Computed values

DFT-HSE06 predicts that KAg2VS4 (P2) has a calculated direct gap Eg^dir of 1.88 eV.